{"compound": "AgInZrTe3", "space_group": "P21/m", "system": "(010) surface, 8.2 Å film", "method": "HSE06 hybrid DFT", "calculated band gap E_g [eV]": 1.13}
{"compound": "MgRu2Ge2", "space_group": "I4/mmm", "system": "(100) slab, 8.4 Å thick layer", "method": "r2SCAN meta-GGA", "work function [eV]": 4.51}
{"compound": "Rh2AgSn4", "space_group": "R-3m", "method": "GGA-PBEsol", "lowest optical phonon frequency at Γ (imaginary shown as negative) [1/cm]": 63.94}
{"compound": "Sc2SbS", "space_group": "Pnma", "system": "(001) surface, 13.1 Å film", "method": "GGA-PBEsol", "DOS near E_F (about ±0.2 eV) [states/eV per atom]": 0.801}
{"compound": "GeSi8C", "space_group": "Cm", "system": "neutral C vacancy, supercell of 60 atoms", "method": "HSE06 hybrid DFT", "calculated energy gap between occupied and unoccupied states [eV]": 0.000}
{"compound": "Pd2Si", "space_group": "P31m", "system": "Fe atom occupying a Pd lattice site (11-fold site), 1 out of 18", "method": "HSE06 hybrid DFT", "DOS near E_F (about ±0.4 eV) [states/eV per atom]": 0.160, "spin polarization near E_F [%]": -13.48, "cell spin magnetic moment [Bohr magnetons]": 2.818, "largest local magnetic moment (spin contribution) [Bohr magnetons]": 2.965}
{"compound": "Sr2Ti2Bi2OF2", "space_group": "Fmmm", "system": "Sb atom occupying a Bi lattice site, 1 out of 8", "method": "SOGGA", "DOS near E_F (about ±0.4 eV) [states/eV per atom]": 0.357}
{"compound": "VTe4", "space_group": "P4/nbm", "system": "sheet, 1 layer", "method": "DFT-LDA", "work function [eV]": 5.22}